Simulation summary

HCl adsorbate on the (101) surface of α-cristobalite SiO2 with a single silanol coverage of 4.9 per nm², molecular adsorbate, areal density 0.61 nm⁻² by RPA@PBEsol//r²SCAN+rVV10 (remark: not checked against measurements) → electronic adsorption energy ΔE_ads, exothermic negative -0.26 eV